Simulation summary

compound	system	theory	result
gaseous Zr(NH2)(NMe2)2⁺	singlet, cation of: amidobis(dimethylamido)zirconium	ωB97X-D3(BJ)	center-to-ligand d_min(Zr–N) 1.974 angstrom; center-to-ligand d_max(Zr–N) 2.008 angstrom; minimum N-Zr-N angle 118 °; θ_max(N–Zr–N) 122 °
gaseous Zr(NH2)(NMe2)3	-	PBE0-D3(BJ)	closest Zr-N separation between the central atom and its ligands 2.043 angstrom; longest Zr–N distance from central atom to ligand 2.070 angstrom; IAO partial charge of the central Zr atom 1.41 e; central-atom Zr charge from Bader charge analysis 2.41 e